Simulation summary

- RhCoAl2 (P4/mmm), Mn substituting for Rh, 1 in 8: DFT-PBE substitutional energy 1.48 eV
- La5YO9 (R3), P substituting for O (site 2 of 5), 1 in 18: DFT-PBE substitutional energy 7.55 eV
- ScInGa2O6 (R3), Al substituting for Ga (site 1 of 2), 1 in 8: optB88-vdW (remark: doubtful: it includes the strain energy of another functional's geometry) substitutional energy -3.25 eV
- HfZrTiN3 (P3m1), Sn substituting for Ti, under +3% of biaxial strain in the (0001) plane, 1 in 4: SevenNet-l3i5 (machine-learned potential) substitutional energy 5.47 eV
- A-La$_2$O$_3$, Ce at the La position (Ce$_{La}$), 1 in 12: DFT-PBEsol substitutional energy 0.68 eV
- triclinic ordered Ge$_{0.375}$Si$_{0.625}$ (P1), B at the Si position (B$_{Si}$) (site 5 of 5), 1 in 20: DFT-PBEsol substitutional energy 0.70 eV
- antifluorite Li$_2$Se, I at the Se position (I$_{Se}$), 1 in 16: SevenNet-0 (machine-learned potential) substitutional energy 0.56 eV
- Cu2Al3 (P-3m1), Hg substituting for Al (11-fold site), under +1.6% of biaxial strain in the (0001) plane, 1 in 27: DFT (LDA) (remark: doubtful: it includes the strain energy of another functional's geometry) substitutional energy 0.10 eV